Within r²SCAN ΔSCF, the nearest metal to an H on metal at an O vacancy holding two H (charge 0) in amorphous InGaZnO_x (In/Ga/Zn molar ratio 1/4/1) (remark: not checked against measurements; a learned potential made the glass; some sites include a lasting rearrangement of the glass) is found to have a ΔE_B(Ga 2p) relative to the Ga average in the defect-free film (mean of 11 sites where the atom is Ga) of -0.14 eV, a lowest Ga 2p chemical shift from the mean gallium binding energy in the defect-free film (11 sites where the atom is gallium) of -0.53 eV, a Ga 2p BE shift vs. the defect-free film's Ga mean (highest of 11 sites occupied by Ga) of 0.14 eV and a site-to-site variation (1σ) in the Ga 2p core-level shift across the 11 sites where the atom in question is Ga of 0.20 eV. Within HSE06 ΔSCF on r²SCAN geometries, a Ga atom (neighbours O at 1.83, 1.84 and 1.91 Å; H at 1.57 Å; nearest metal Ga at 2.98 Å; 1.57 Å from the defect) at an O vacancy with one H 3.5 Å away (charge -1; as H on metal; the missing O was bonded to 2 In and 1 Ga; the metals nearest to the vacant site are In at 1.7 Å, In at 1.8 Å, In at 2.1 Å, In at 3.0 Å and In at 3.6 Å) in amorphous InGaZnO_x (In/Ga/Zn molar ratio 4/1/1) (remark: not checked against measurements; a learned potential made the glass; it may ionize in a larger cell; metals trap two of the electrons, and in HSE06 such forms are almost never as stable as charge +1; without the cell's charged background, about 0.2 eV higher per unit of positive charge) is found to have a ΔE_B(Ga 2p) with respect to the pristine-film Ga average of -0.27 eV. A Ga atom (neighbours O at 1.83, 1.84, 1.85, 1.99 and 2.08 Å; nearest metal Ga at 2.86 Å) in amorphous InGaZnO_x (In/Ga/Zn molar ratio 1/2/1) (pristine, quenched model 6) was studied in LAK ΔSCF on r²SCAN geometries (remark: not checked against measurements; a learned potential made the glass), where its ΔE_B(Ga 2p) with respect to the pristine-film Ga average equals -0.32 eV. A Ga atom (with a share of the trapped electrons; neighbours O at 1.92, 1.95 and 1.96 Å; H at 2.03 Å; nearest metal Ga at 2.38 Å; 1.36 Å from the defect) at an O vacancy holding one H (charge -1; as H on metal; the missing O was bonded to 3 Ga; nearest metals Ga at 1.4 Å, Ga at 1.9 Å, Ga at 2.0 Å, Ga at 3.2 Å and Ga at 3.5 Å) in In-Ga-O in the amorphous phase (In:Ga at. ratio 1:5) was studied in r²SCAN ΔSCF (remark: not checked against measurements; a learned potential made the glass; metals trap two of the electrons, and in HSE06 such forms are almost never as stable as charge +1; without the cell's charged background, about 0.2 eV higher per unit of positive charge), where its ΔE_B(Ga 2p) with respect to the pristine-film Ga average equals -0.30 eV. Within r²SCAN ΔSCF on HSE06 geometries, a Ga atom (bonded to 1 O at 1.89 Å and 3 N at 1.94 to 1.96 Å; 2.6 Å from the defect's centre; 0.9 Å into the GaN from the interface at the Ga face (0001) of GaN) at interstitial H (charge -1; 2.7 Å into the GaN from the interface at the Ga face (0001) of GaN) in a stack of Al2O3/GaN(0001) stack (remark: atoms' shifts narrowly missed their lab check; one small model of the interface; the glass has partly ordered) is found to have a Ga 2p core-level shift relative to the same atom in the defect-free structure of -0.38 eV. Within LAK ΔSCF on r²SCAN geometries, a Ga atom (neighbours O at 1.80, 1.85, 1.87 and 1.93 Å; nearest metal In at 3.11 Å; 2.45 Å from the defect) at interstitial H (charge +1; as a hydroxyl; nearest metals Ga at 2.4 Å, Zn at 2.7 Å, In at 2.7 Å, Ga at 2.8 Å and In at 3.2 Å) in amorphous InGaZnO_x (In/Ga/Zn molar ratio 3/2/1) (remark: not checked against measurements; a learned potential made the glass; without the cell's charged background, about 0.2 eV higher per unit of positive charge) is found to have a ΔE_B(Ga 2p) with respect to the pristine-film Ga average of 0.43 eV. A Ga atom (with a share of the trapped electrons; neighbours O at 1.89, 1.95 and 2.00 Å; nearest metal Ga at 2.48 Å; 1.83 Å from the defect) at an O vacancy holding one H (charge -1; as H on metal; the missing O was bonded to 3 Ga; nearest metals Ga at 1.5 Å, Ga at 1.8 Å, Ga at 2.2 Å, Ga at 3.3 Å and Ga at 3.4 Å) in a-Ga2O3 was studied in LAK ΔSCF on r²SCAN geometries (remark: not checked against measurements; a learned potential made the glass; metals trap two of the electrons; without the cell's charged background, about 0.2 eV higher per unit of positive charge), where its ΔE_B(Ga 2p) with respect to the pristine-film Ga average equals -0.72 eV. A Ga atom (bonded to 4 O at 1.80 to 2.03 Å; 2.8 Å from the defect's centre; 3.5 Å into the amorphous InGaZnO4 from the interface) at an O vacancy with 2 N in place of 2 O beside it (charge +5; spin moment 1 μB; 1.4 Å into the amorphous InGaZnO4 from the interface) in a stack of a-SiO2/a-InGaZnO4 stack was studied in HSE06 ΔSCF (remark: atoms' shifts narrowly missed their lab check; one small model of the interface; the mean of any spin-split line; includes a wider rearrangement of the stack; an unsure alignment; atoms move off their sites; the defect has rebonded away from its first site), where its ΔE_B(Ga 2p) referenced to the average line position inside the a-InGaZnO4 layer without the defect equals 1.28 eV. Within PBEsol ΔSCF on HSE06 geometries, a Ga atom (bonded to 4 O at 1.85 to 1.87 Å; 3.8 Å from the defect's centre; 1.8 Å into the amorphous InGaZn4O7 from the interface) at an O vacancy with added 2 H (charge +4; 2.0 Å into the amorphous InGaZn4O7 from the interface) in a stack of amorphous HfO2 on amorphous InGaZn4O7 (remark: atoms' shifts narrowly missed their lab check; one small model of the interface; includes a wider rearrangement of the stack; the passivant doesn't stay bonded at the defect) is found to have a ΔE_B(Ga 2p) referenced to the average line position inside the a-InGaZn4O7 layer without the defect of 0.49 eV, a gallium 2p chemical shift excluding final-state screening, referred to the average photoemission line inside the amorphous InGaZn4O7 film without the defect of 0.61 eV and a core-hole relaxation contribution to the Ga 2p chemical shift vs. the defect-free a-InGaZn4O7 interior average of -0.12 eV. Within PBEsol ΔSCF on HSE06 geometries, a Ga atom (bonded to 1 O at 1.79 Å and 2 N at 1.84 to 1.85 Å; bonded to the added O; 0.9 Å into the GaN from the interface at the Ga face (0001) of GaN) at a Ga dangling bond (backed by three N) with added O (charge +1; 0.3 Å into the GaN from the interface at the Ga face (0001) of GaN) in a stack of SiO2 on the polar faces of GaN (remark: atoms' shifts narrowly missed their lab check; one small model of the interface) is found to have a shift in the gallium 2p core-electron binding energy from its mean inside the pristine GaN of 1.15 eV, an initial-state component of the Ga 2p binding-energy shift, referenced to the average peak position inside the pristine GaN of 1.00 eV and a Ga 2p core-level shift due to final-state screening, measured from the interior average of the GaN with the defect absent of 0.15 eV. A Ga atom (with a share of the trapped electrons; neighbours O at 1.84, 1.90 and 1.93 Å; nearest metal Ga at 2.64 Å; 1.62 Å from the defect) at an O vacancy (charge 0; the missing O was bonded to 1 In and 3 Ga; nearest metals Ga at 1.6 Å, Ga at 1.7 Å, Ga at 2.3 Å, In at 2.7 Å and Ga at 3.2 Å) in In-Ga-O in the amorphous phase (In:Ga at. ratio 1:2) was studied in LAK ΔSCF on r²SCAN geometries (remark: not checked against measurements; a learned potential made the glass), where its ΔE_B(Ga 2p) with respect to the pristine-film Ga average equals -0.79 eV. Within LAK ΔSCF on r²SCAN geometries, a Ga atom (neighbours O at 1.80, 1.85, 1.88 and 1.90 Å; nearest metal Ga at 3.18 Å) in amorphous In-Ga-Zn oxide (In:Ga:Zn = 2:3:1) (defect-free, quenched sample 5) (remark: not checked against measurements; a learned potential made the glass) is found to have a ΔE_B(Ga 2p) with respect to the pristine-film Ga average of -0.20 eV. Within PBEsol ΔSCF on r²SCAN geometries, the (N_As + V_As) complex in zincblende gallium(III) arsenide (charge +3, atom: Ga with 1 N at 1.97 Å and 2 As at 2.45 Å, 2.0 Å from the defect) (remark: such values missed their lab check, which had only other elements; one k-point can split like atoms by about 0.3 eV; less sure, as charge may have moved towards the hole) is found to have a Ga 2p core-level shift relative to the perfect crystal of 1.37 eV. A Ga atom (with a share of the trapped electrons; neighbours O at 1.86, 1.87 and 2.00 Å; nearest metal In at 2.68 Å; 2.76 Å from the defect) at interstitial H (charge -1; as a hydroxyl; nearest metals Zn at 2.6 Å, In at 2.8 Å, Ga at 2.8 Å, In at 2.8 Å and Zn at 2.9 Å) in amorphous InGaZnO_x (In/Ga/Zn molar ratio 3/1/2) was studied in LAK ΔSCF on r²SCAN geometries (remark: not checked against measurements; a learned potential made the glass; it may ionize in a larger cell; metals trap two of the electrons, and in HSE06 such forms are almost never as stable as charge +1; without the cell's charged background, about 0.2 eV higher per unit of positive charge), where its ΔE_B(Ga 2p) with respect to the pristine-film Ga average equals -0.97 eV. Within LAK ΔSCF on r²SCAN geometries, a Ga atom (with a share of the trapped electrons; neighbours O at 1.84, 1.89 and 1.91 Å; nearest metal In at 2.70 Å; 1.37 Å from the defect) at an O vacancy with one H 3.8 Å away (charge -1; as H on metal; the missing O was bonded to 3 Ga; the metals nearest to the vacant site are Ga at 1.4 Å, In at 2.1 Å, Zn at 2.4 Å, Ga at 3.3 Å and Ga at 3.4 Å) in amorphous InGaZnO_x (In/Ga/Zn molar ratio 1/3/2) (remark: not checked against measurements; a learned potential made the glass; metals trap two of the electrons, and in HSE06 such forms are almost never as stable as charge +1; without the cell's charged background, about 0.2 eV higher per unit of positive charge) is found to have a ΔE_B(Ga 2p) with respect to the pristine-film Ga average of -0.67 eV. Within PBEsol ΔSCF on r²SCAN geometries, Sb_Ga in zincblende gallium(III) phosphide [F-43m, No. 216] (charge +2, atom: Ga with 4 P at 2.35 to 2.41 Å, 3.9 Å from the defect) (remark: such values missed their lab check, which had only other elements; one k-point can split like atoms by about 0.3 eV) is found to have a Ga 2p core-level shift relative to the perfect crystal of 0.61 eV. Ru_i in hexagonal gallium(III) nitride (charge 0, atom: Ga with 3 N at 1.89 to 2.16 Å and 1 Ru at 2.25 Å, 2.2 Å from the defect) was studied in HSE06 ΔSCF on r²SCAN geometries (remark: such values missed their lab check, which had only other elements; the ground state's spin is unsure), where its Ga 2p core-level shift relative to the perfect crystal equals -0.16 eV. The nearest metal to an H on metal at interstitial H (charge -1) in amorphous In-Ga-Zn oxide (In:Ga:Zn = 1:1:2) was studied in r²SCAN ΔSCF (remark: not checked against measurements; a learned potential made the glass; without the cell's charged background, about 0.2 eV higher per unit of positive charge; some sites include a lasting rearrangement of the glass; most sites probably have a lower form), where its ΔE_B(Ga 2p) relative to the Ga average in the defect-free film (mean of 9 sites where the atom is Ga) equals -0.12 eV, its lowest Ga 2p chemical shift from the mean gallium binding energy in the defect-free film (9 sites where the atom is gallium) equals -0.34 eV, its Ga 2p BE shift vs. the defect-free film's Ga mean (highest of 9 sites occupied by Ga) equals 0.22 eV, its chemical shift of the Ga 2p binding energy with respect to its average in the defect-free film, averaged over the 4 Ga atoms bound to 3 O and 1 H equals -0.13 eV, its chemical shift of the Ga 2p binding energy with respect to its average in the defect-free film, averaged over the 4 Ga atoms bound to 4 O and 1 H equals -0.11 eV and its ΔE_B(Zn 2p) relative to the Zn average in the defect-free film (mean of 22 sites where the atom is Zn) equals -0.05 eV. A Ga atom (bonded to 3 N at 1.96 to 1.98 Å; 1.9 Å from the defect's centre; 5.8 Å into the Al0.25Ga0.75N from the interface at the metal face (0001) of Al0.25Ga0.75N) at an N vacancy (charge +1; 5.8 Å into the Al0.25Ga0.75N from the interface at the N face (000-1) of Al0.25Ga0.75N) in a stack of Si3N4 on the polar faces of Al0.25Ga0.75N was studied in PBEsol ΔSCF on HSE06 geometries (remark: atoms' shifts narrowly missed their lab check; one small model of the interface), where its Ga 2p core-level shift relative to the same atom in the defect-free structure equals 0.22 eV, its initial-state part of the defect-induced Ga 2p BE shift (same atom, with vs. without the defect) equals 0.62 eV and its core-hole screening contribution to the Ga 2p shift with respect to the same atom in the absence of the defect equals -0.40 eV. Within r²SCAN ΔSCF, a Ga atom (neighbours O at 1.83, 1.83 and 1.94 Å; H at 1.60 Å; nearest metal Zn at 2.80 Å; 1.6 Å from the defect) at an O vacancy holding one H (charge +1; as H on metal; the missing O was bonded to 2 Ga and 2 Zn; nearest metals Ga at 2.2 Å, Zn at 2.4 Å, Ga at 2.4 Å, Zn at 2.6 Å and Ga at 3.5 Å) in Ga-Zn-O in the amorphous phase (Ga:Zn at. ratio 2:1) (remark: not checked against measurements; a learned potential made the glass; without the cell's charged background, about 0.2 eV higher per unit of positive charge) is found to have a ΔE_B(Ga 2p) with respect to the pristine-film Ga average of 0.00 eV. A Ga atom (with a share of the trapped electrons; neighbours O at 1.84, 1.92 and 1.98 Å; nearest metal In at 2.86 Å; 1.84 Å from the defect) at an O vacancy holding one H (charge -1; as H on metal; the missing O was bonded to 2 In, 1 Ga and 1 Zn; nearest metals Ga at 1.8 Å, In at 2.1 Å, In at 2.2 Å, Zn at 2.2 Å and In at 3.5 Å) in amorphous InGaZnO_x (In/Ga/Zn molar ratio 5/1/3) was studied in r²SCAN ΔSCF (remark: not checked against measurements; a learned potential made the glass; it may ionize in a larger cell; metals trap two of the electrons, and in HSE06 such forms are almost never as stable as charge +1; without the cell's charged background, about 0.2 eV higher per unit of positive charge), where its ΔE_B(Ga 2p) with respect to the pristine-film Ga average equals -0.49 eV. A Ga atom (with a share of the trapped electrons; neighbours O at 1.91, 1.92, 2.04 and 2.08 Å; nearest metal Ga at 3.00 Å; 1.52 Å from the defect) at an O vacancy (charge 0; the missing O was bonded to 3 In and 1 Ga; nearest metals Ga at 1.5 Å, In at 2.0 Å, In at 2.4 Å, In at 2.5 Å and Ga at 3.5 Å) in amorphous In-Ga oxide (In:Ga = 1:1) was studied in LAK ΔSCF on r²SCAN geometries (remark: not checked against measurements; a learned potential made the glass), where its ΔE_B(Ga 2p) with respect to the pristine-film Ga average equals -0.60 eV. Within r²SCAN ΔSCF, a Ga atom (neighbours O at 1.76, 1.77 and 1.79 Å; nearest metal Zn at 2.84 Å; 2.59 Å from the defect) at an O vacancy (charge +2; the missing O was bonded to 1 Ga and 2 Zn; nearest metals Zn at 1.7 Å, Ga at 2.6 Å, Zn at 3.1 Å, Zn at 3.2 Å and Ga at 3.3 Å) in Ga-Zn-O in the amorphous phase (Ga:Zn at. ratio 1:2) (remark: not checked against measurements; a learned potential made the glass; without the cell's charged background, about 0.2 eV higher per unit of positive charge) is found to have a ΔE_B(Ga 2p) with respect to the pristine-film Ga average of 0.67 eV. Within LAK ΔSCF on r²SCAN geometries, a Ga atom (with a share of the trapped electrons; neighbours O at 1.83, 1.94 and 1.94 Å; nearest metal Ga at 2.41 Å; 3.44 Å from the defect) at interstitial H (charge -1; as a hydroxyl; nearest metals Ga at 2.3 Å, Zn at 2.6 Å, Zn at 2.7 Å, Ga at 2.7 Å and Ga at 3.4 Å) in amorphous Ga-Zn oxide (Ga:Zn = 1:5) (remark: not checked against measurements; a learned potential made the glass; metals trap two of the electrons, and in HSE06 such forms are almost never as stable as charge +1; without the cell's charged background, about 0.2 eV higher per unit of positive charge) is found to have a ΔE_B(Ga 2p) with respect to the pristine-film Ga average of -0.51 eV. A vacancy of Sb in zinc-blende GaSb [F-43m] (charge -1, atom: Ga with 4 Sb at 2.64 to 2.67 Å, 5.2 Å from the defect) was studied in PBEsol ΔSCF on r²SCAN geometries (remark: such values missed their lab check, which had only other elements; metastable, as the same atoms form a lower defect; one k-point can split like atoms by about 0.3 eV), where its Ga 2p core-level shift relative to the perfect crystal equals -0.28 eV. Within HSE06 ΔSCF on r²SCAN geometries, a Ga atom (neighbours O at 1.81, 1.82, 1.83 and 1.86 Å; nearest metal Zn at 2.81 Å; 2.29 Å from the defect) at interstitial H (charge +1; as a hydroxyl; nearest metals Ga at 2.3 Å, Ga at 2.3 Å, Zn at 2.4 Å, Ga at 2.7 Å and Zn at 3.0 Å) in Ga-Zn-O in the amorphous phase (Ga:Zn at. ratio 1:1) (remark: not checked against measurements; a learned potential made the glass; includes a lasting rearrangement of the glass; without the cell's charged background, about 0.2 eV higher per unit of positive charge) is found to have a ΔE_B(Ga 2p) with respect to the pristine-film Ga average of -0.15 eV. Within r²SCAN ΔSCF, Ga on Ge's site next to Si on Ge's site in rutile GeO2 [P42/mnm] (charge -1, atom: Ga with 6 O at 1.95 Å, part of the defect) (remark: such values missed their lab check, which had only other elements) is found to have a Ga 2p core-level shift with respect to Ga_Ge in the -1 charge state of 0.07 eV, an initial-state component of the Ga 2p XPS chemical shift, referenced to gallium substituting for germanium in the -1 charge state of 0.06 eV and a Ga 2p XPS shift due to final-state effects (referenced to gallium substituting for germanium in the -1 charge state) of 0.01 eV. A Ga atom (neighbours O at 1.95, 1.98, 1.99, 1.99 and 2.01 Å; H at 1.75 Å; nearest metal In at 2.97 Å; 1.75 Å from the defect) at an O vacancy holding one H (charge -1; as H on metal; the missing O was bonded to 2 In and 1 Ga; nearest metals Ga at 1.5 Å, In at 2.0 Å, In at 2.6 Å, In at 3.2 Å and Ga at 3.2 Å) in In-Ga-O in the amorphous phase (In:Ga at. ratio 2:1) was studied in HSE06 ΔSCF on r²SCAN geometries (remark: not checked against measurements; a learned potential made the glass; it may ionize in a larger cell; metals trap two of the electrons, and in HSE06 such forms are almost never as stable as charge +1; without the cell's charged background, about 0.2 eV higher per unit of positive charge), where its ΔE_B(Ga 2p) with respect to the pristine-film Ga average equals -0.49 eV. A Ga atom (with a share of the trapped electrons; neighbours O at 1.94, 1.96 and 1.98 Å; nearest metal Ga at 2.87 Å; 1.65 Å from the defect) at an O vacancy (charge 0; the missing O was bonded to 3 Ga; nearest metals Ga at 1.6 Å, Ga at 1.7 Å, Ga at 2.1 Å, Zn at 2.8 Å and Ga at 3.0 Å) in Ga-Zn-O in the amorphous phase (Ga:Zn at. ratio 5:1) was studied in LAK ΔSCF on r²SCAN geometries (remark: not checked against measurements; a learned potential made the glass), where its ΔE_B(Ga 2p) with respect to the pristine-film Ga average equals -0.75 eV. Within LAK ΔSCF on r²SCAN geometries, a Ga atom (neighbours O at 1.89, 1.90, 1.92, 2.10 and 2.19 Å; H at 1.88 Å; nearest metal Ga at 3.03 Å; 1.88 Å from the defect) at an O vacancy holding one H (charge -1; as H on metal; the missing O was bonded to 3 In and 1 Ga; nearest metals In at 1.9 Å, In at 2.0 Å, Ga at 2.1 Å, In at 2.7 Å and Ga at 3.7 Å) in In-Ga-O in the amorphous phase (In:Ga at. ratio 3:1) (remark: not checked against measurements; a learned potential made the glass; it may ionize in a larger cell; metals trap two of the electrons, and in HSE06 such forms are almost never as stable as charge +1; without the cell's charged background, about 0.2 eV higher per unit of positive charge) is found to have a ΔE_B(Ga 2p) with respect to the pristine-film Ga average of -0.02 eV. Within r²SCAN ΔSCF on HSE06 geometries, a Ga atom (bonded to 4 N at 1.92 to 1.97 Å; 3.7 Å from the defect's centre; 4.1 Å into the Al0.25Ga0.75N from the interface at the N face (000-1) of Al0.25Ga0.75N) at interstitial H (charge -1; 4.8 Å into the Al0.25Ga0.75N from the interface at the N face (000-1) of Al0.25Ga0.75N) in a stack of Al2O3/Al0.25Ga0.75N(0001) stack (remark: atoms' shifts narrowly missed their lab check; one small model of the interface; the glass has partly ordered) is found to have a shift in the gallium 2p core-electron binding energy from its mean inside the pristine Al0.25Ga0.75N of -0.40 eV. The nearest metal to an H on metal at interstitial H (charge -1) in amorphous InGaZnO_x (In/Ga/Zn molar ratio 1/3/6) was studied in LAK ΔSCF on r²SCAN geometries (remark: not checked against measurements; a learned potential made the glass; without the cell's charged background, about 0.2 eV higher per unit of positive charge; some sites include a lasting rearrangement of the glass; most sites probably have a lower form), where its ΔE_B(Ga 2p) relative to the Ga average in the defect-free film (mean of 8 sites where the atom is Ga) equals -0.19 eV, its lowest Ga 2p chemical shift from the mean gallium binding energy in the defect-free film (8 sites where the atom is gallium) equals -0.47 eV, its Ga 2p BE shift vs. the defect-free film's Ga mean (highest of 8 sites occupied by Ga) equals 0.22 eV, its ΔE_B(Zn 2p) relative to the Zn average in the defect-free film (mean of 23 sites where the atom is Zn) equals 0.09 eV, its lowest Zn 2p chemical shift from the mean zinc binding energy in the defect-free film (23 sites where the atom is zinc) equals -0.39 eV and its Zn 2p BE shift vs. the defect-free film's Zn mean (highest of 23 sites occupied by Zn) equals 0.79 eV.